barium tantalum niobium oxide (BaTaNbO6) (Cm, #8) / PBEsol / shear modulus (Hill average): 42.34 GPa / Young's modulus (Hill average): 109.9 GPa / highest zone-centre vibration of the computed cell: 834.9 cm⁻¹ / energy of mixing from BaTa2O6 and BaNb2O6 in the C2/m structure: -0.204 meV/atom / Poisson's ratio (Hill average): 0.298 / longitudinal speed of sound in a polycrystal: 4.931 km/s
K2SnNbO6 (Fm-3m) / MACE-MPA-0 (machine-learned potential) / shear modulus (Hill average): 71.71 GPa / Young's modulus (Hill average): 179.8 GPa / elastic constant C11: 245.5 GPa / elastic constant C12: 59.65 GPa / elastic constant C44: 60.23 GPa / Poisson's ratio (Hill average): 0.254
LiPbNO (R3m, #160) / PBEsol / shear modulus (Hill average): 29.66 GPa / Young's modulus (Hill average): 77.87 GPa / elastic constant C11: 151.9 GPa / elastic constant C12: 58.83 GPa / elastic constant C13: 32.65 GPa / elastic constant C33: 96.01 GPa
TiMo2N (P4/nmm) / PET-OMAD-S (machine-learned potential) / shear modulus (Hill average): 112.7 GPa / Young's modulus (Hill average): 294.3 GPa / elastic constant C11: 388.6 GPa / elastic constant C12: 149.4 GPa / elastic constant C13: 185.6 GPa / elastic constant C33: 474.3 GPa
CdSn2Se2Te (P3m1, #156) / PET-OMAD-S (machine-learned potential) / shear modulus (Hill average): 8.91 GPa / Young's modulus (Hill average): 25.03 GPa / elastic constant C11: 75.92 GPa / elastic constant C12: 37.10 GPa / elastic constant C13: 49.61 GPa / elastic constant C33: 45.06 GPa
lithium zirconium chloride (Li2ZrCl6) (R-3, #148) / rev-vdW-DF2 / shear modulus (Hill average): 11.24 GPa / Young's modulus (Hill average): 28.09 GPa / elastic constant C11: 47.86 GPa / elastic constant C12: 13.17 GPa / elastic constant C13: 6.56 GPa
Mg4SnSiO8 (F-43m, #216) / PBEsol / shear modulus (Hill average): 80.17 GPa / Young's modulus (Hill average): 205.7 GPa / elastic constant C11: 241.2 GPa / elastic constant C12: 115.9 GPa / elastic constant C44: 94.54 GPa
TiTaNi2Al4 (Pmm2) / PET-OMat-S (machine-learned potential) / shear modulus (Hill average): 43.00 GPa / Young's modulus (Hill average): 115.9 GPa / Poisson's ratio (Hill average): 0.348 / longitudinal speed of sound in a polycrystal: 5.360 km/s / transverse speed of sound in a polycrystal: 2.588 km/s / elastic Debye temperature: 353.7 K
LaY3PSbBi2 (Pm) / PET-MAD-S 1.6 (machine-learned potential) / shear modulus (Hill average): 32.51 GPa / Young's modulus (Hill average): 81.44 GPa / highest zone-centre vibration of the computed cell: 219.0 cm⁻¹ / energy of mixing from La4PSbBi2 and Y4PSbBi2 in the P2/m structure: 0.897 meV/atom / Poisson's ratio (Hill average): 0.253 / longitudinal speed of sound in a polycrystal: 3.820 km/s
cadmium tin sulfide (CdSn3S4) (P4/mmm, #123) / PBEsol / shear modulus (Hill average): 28.77 GPa / Young's modulus (Hill average): 74.87 GPa / elastic constant C11: 98.20 GPa / elastic constant C12: 61.62 GPa / elastic constant C13: 24.28 GPa / elastic constant C33: 148.1 GPa
In2S2BrI (Cm, #8) / rVV10 / shear modulus (Hill average): 8.76 GPa / Young's modulus (Hill average): 23.13 GPa / Poisson's ratio (Hill average): 0.320
MgHgZn2S4 (P3m1) / PET-OMat-S (machine-learned potential) / shear modulus (Hill average): 23.13 GPa / Young's modulus (Hill average): 61.37 GPa / elastic constant C11: 88.40 GPa / elastic constant C12: 43.54 GPa / elastic constant C13: 39.00 GPa / elastic constant C33: 112.2 GPa
Ba6BiSb2Br3 (C2/m, #12) / PBEsol / shear modulus (Hill average): 12.82 GPa / Young's modulus (Hill average): 32.30 GPa / highest zone-centre vibration of the computed cell: 115.6 cm⁻¹ / energy of mixing from Ba2SbBr and Ba2BiBr in the R-3m structure: 0.290 meV/atom / Poisson's ratio (Hill average): 0.260 / longitudinal speed of sound in a polycrystal: 2.770 km/s
strontium yttrium silver telluride (Sr2YAgTe4) (P2/m, #10) / SevenNet-l3i5 (machine-learned potential) / shear modulus (Hill average): 13.79 GPa / Young's modulus (Hill average): 36.90 GPa / Poisson's ratio (Hill average): 0.338 / longitudinal speed of sound in a polycrystal: 3.201 km/s / transverse speed of sound in a polycrystal: 1.584 km/s / elastic Debye temperature: 164.5 K
Ta-Co-Ir-Al compound TaCoIrAl (Pmmm, #47) / MACE-MPA-0 (machine-learned potential) (remark: doubtful: the cell is unstable against strain in DFT) / shear modulus (Hill average): 78.01 GPa / Young's modulus (Hill average): 212.1 GPa / Poisson's ratio (Hill average): 0.359 / longitudinal speed of sound in a polycrystal: 5.141 km/s / transverse speed of sound in a polycrystal: 2.409 km/s / elastic Debye temperature: 333.6 K
Fe-Ni compound FeNi7 (Fm-3m, #225) / MACE-MPA-0 (machine-learned potential) / shear modulus (Hill average): 96.43 GPa / Young's modulus (Hill average): 250.4 GPa / elastic constant C11: 286.4 GPa / elastic constant C12: 167.0 GPa / elastic constant C44: 133.0 GPa / Poisson's ratio (Hill average): 0.298
rubidium rhodium oxide (Rb4RhO4) (C2/m, #12) / PBEsol / shear modulus (Hill average): 14.59 GPa / Young's modulus (Hill average): 37.46 GPa / largest spin moment on one atom: 1.361 μB / Poisson's ratio (Hill average): 0.284 / longitudinal speed of sound in a polycrystal: 3.272 km/s / transverse speed of sound in a polycrystal: 1.797 km/s
Cs2Li4BrCl5 (I-42m, #121) / PET-OMAD-S (machine-learned potential) / shear modulus (Hill average): 9.95 GPa / Young's modulus (Hill average): 25.90 GPa / highest zone-centre vibration of the computed cell: 394.0 cm⁻¹ / energy of mixing from CsLi2Br3 and CsLi2Cl3 in the P-4m2 structure: 7.417 meV/atom / Poisson's ratio (Hill average): 0.302 / longitudinal speed of sound in a polycrystal: 3.407 km/s
scandium indium aluminum oxide (ScIn2AlO6) (C2/m, #12) / MACE-MPA-0 (machine-learned potential) / shear modulus (Hill average): 80.33 GPa / Young's modulus (Hill average): 206.8 GPa / Poisson's ratio (Hill average): 0.287 / longitudinal speed of sound in a polycrystal: 6.831 km/s / transverse speed of sound in a polycrystal: 3.730 km/s / elastic Debye temperature: 549.7 K
SrCaMgAsBi (Cmc2_1, #36) / PET-OMAD-S (machine-learned potential) / shear modulus (Hill average): 22.22 GPa / Young's modulus (Hill average): 55.15 GPa / Poisson's ratio (Hill average): 0.241 / longitudinal speed of sound in a polycrystal: 3.647 km/s / transverse speed of sound in a polycrystal: 2.131 km/s / elastic Debye temperature: 227.5 K
ordered Mn2Ga0.5Al0.5 (Cmmm, #65) / PET-OMat-S (machine-learned potential) / shear modulus (Hill average): 107.4 GPa / Young's modulus (Hill average): 270.2 GPa / Poisson's ratio (Hill average): 0.258 / longitudinal speed of sound in a polycrystal: 6.606 km/s / transverse speed of sound in a polycrystal: 3.773 km/s / elastic Debye temperature: 551.2 K
Cd6S2Te3Se (Cm, #8) / Stillinger-Weber (force field) / shear modulus (Hill average): 25.62 GPa / Young's modulus (Hill average): 65.38 GPa / highest zone-centre vibration of the computed cell: 344.5 cm⁻¹ / energy of mixing from Cd3STe2 and Cd3SSe2 in the P3m1 structure: 5.279 meV/atom / Poisson's ratio (Hill average): 0.276 / longitudinal speed of sound in a polycrystal: 3.845 km/s
titanium niobium germanide (TiNbGe) (Ima2, #46) / MACE-MPA-0 (machine-learned potential) / shear modulus (Hill average): 78.10 GPa / Young's modulus (Hill average): 204.3 GPa / Poisson's ratio (Hill average): 0.308 / longitudinal speed of sound in a polycrystal: 6.260 km/s / transverse speed of sound in a polycrystal: 3.298 km/s / elastic Debye temperature: 431.7 K
barium platinum zinc nitride (Ba2PtZnN) (P4/mmm, #123) / SevenNet-l3i5 (machine-learned potential) / shear modulus (Hill average): 30.23 GPa / Young's modulus (Hill average): 76.19 GPa / elastic constant C11: 86.30 GPa / elastic constant C12: 17.89 GPa / elastic constant C13: 15.65 GPa / elastic constant C33: 256.5 GPa